First-principles data

| formula | space group | theory | mean atomic volume [Å³/atom] |
|---|---|---|---|
| NaBiS2 | I41/amd | PBEsol | 22.9 |
| Cu7Ni | Fm-3m | EAM (force field) | 11.7 |